{"formula": "CaBeSi2N4", "sg": "I-4", "xc": "GGA-PBEsol", "calculated band gap Eg [eV]": 3.08}
{"formula": "AlB4N5", "sg": "#44", "xc": "HSEsol", "calculated band gap Eg [eV]": 4.58}